First-principles data

clean TiN(100), reaction [C6H5O3P]H* + MoCl5 → [C6H5O3P]MoCl4* + HCl at a full inhibitor layer of phenylphosphonic acid (bound by PhPO3H2 → PC6H6O3* + ½ H2; 4.5 per nm²), supercell area of 1.78 nm² | rev-vdW-DF2//r²SCAN+rVV10 (remark: not checked against measurements; from a constrained structure, not a true saddle; the adsorbed precursor is ionized, so this holds only at about one per cell) | barrier height measured from the adsorbed state 3.61 eV
amorphous HfO2 with 6.7 OH per nm², tetraisopropoxohafnium adsorbed, 2.39 nm² cell | HSE06-D3(BJ)//r²SCAN+rVV10 (remark: not checked against measurements; one patch of a glass that a learned potential made) | non-dissociative adsorption energy (negative if bound) -3.51 eV
amorphous SiO2 with 4.1 OH per nm², reaction O-[C3H9Si]* + Y(MeCp)3 → O-Y(MeCp)2* + [C3H9Si]MeCp (Y(MeCp)3 = tris(methylcyclopentadienyl)yttrium) at a full inhibitor layer of (dimethylamino)trimethylsilane (bound by SiMe3(NMe2) + H* → SiC3H9* + C2H7N; 2.8 per nm²), less one molecule per cell,, 1.45 nm² cell | ωB97M-V//r²SCAN+rVV10 (remark: not checked against measurements; one patch of a glass that a learned potential made; the slab has a lower form) | reaction energy to the adsorbed products, relative to the separated reactants 0.12 eV | ΔE, separated reactants → separated products 0.23 eV
clean tungsten (110) surface, reaction SiH3(NSi2H6) → SiH2(NSi2H6)* + H* at a full inhibitor layer of butanethiol (bound by BuSH → C4H9S* + ½ H2; 6.1 per nm²), less one molecule per cell,, lateral cell area 1.48 nm², under 10 Pa of gas | transition-state theory on rev-vdW-DF2//r²SCAN+rVV10 (remark: not checked against measurements; from a constrained structure, not a true saddle; other bonds change too; the reference layer relaxed to a lower form; the top may be a constrained point on the way into the layer; with estimated vibrations) | log10 kr (reverse reaction, kr in s⁻¹) at 250 °C -1.9 | log10 of the probability of reaction per gas-surface collision at 250 °C -5.9
bare Cu(111), bis(ethylcyclopentadienyl)ruthenium adsorbed on a full inhibitor layer of 1,2-ethanedithiol (bound by ethanedithiol → C2H5S2* + ½ H2; 6.1 per nm²), less one molecule per cell,, 1.48 nm² cell | optB88-vdW//r²SCAN+rVV10 (remark: not checked against measurements; the reference layer relaxed to a lower form) | non-dissociative adsorption energy (negative if bound) -1.05 eV
clean ruthenium (0001) surface, reaction Hf(NMe2)4 → C8H23HfN4* + H* (by C-H scission; Hf(NMe2)4 = tetrakis(dimethylamido)hafnium) at a full inhibitor layer of benzenethiol (bound by PhSH → C6H5S* + ½ H2; 1.9 per nm²), supercell area of 1.57 nm² | r²SCAN+rVV10 (remark: not checked against measurements; the inhibitors move aside, over an unknown barrier) | saddle-point energy relative to the isolated reactants -0.14 eV | barrier height measured from the adsorbed state 0.76 eV | ΔETS = ETS(with inhibitor) − ETS(without inhibitor), best site on each surface 3.43 eV | reaction energy to the adsorbed products, relative to the separated reactants -0.44 eV